SG4 gives Ta5TiIn2 (space group I4/mmm) a volume of 18.2 A^3/atom.
r2SCAN predicts that the (110) surface of monoclinic Ni₂Ge₃O₈ (space group C2/m) (slab thickness = 4.9 Å) has an electron affinity of 4.84 eV.
PBEsol gives Ge incorporated on the Mo sublattice (GeMo) in γ-MoC (space group P6̄m2) (sublattice concentration 1/18) a near-Fermi-level density of states (DOS, window half-width ≈ 0.4 eV) of 0.300 states/eV per atom.
PBEsol gives a (100) slab of Ir₂Mg₂Sr (thickness: approx. 11 Å, indexing: ordered cell, substitution: Co for outermost Ir) a total magnetic moment per atom of 0.22 μB/atom.